DFT results

self-trapped holes (a peroxide at charge +2) in amorphous InGaZnO4 (cooled at 3 K/ps), on atoms within a few Å of an O site at the top of the valence band, originally bonded to Zn at 1.89 Å, Zn at 1.94 Å, Zn at 1.99 Å, Zn at 2.10 Å, Fermi level at the conduction band minimum, against the perfect film | HSE06 (relaxed in HSE06) (remark: a learned potential made the glass; not checked against measurements, and a related check on crystals missed; one site in one model; a lower form of another sort isn't counted) | formation energy (charge +1): 2.23 eV
SiO₂(0001) (α-quartz, initially bare, Si-O-Si terminated) after O → 2 F substitution at 0.7 sites/nm², reaction O(surface) + F2(g) → 2 F(surface) + 1/2 O2(g), simulation cell with a 1.44 nm² cross-section parallel to the surface | r2SCAN+rVV10 (remark: not checked against measurements) | mean reaction energy (from zero up to this coverage): -4.96 eV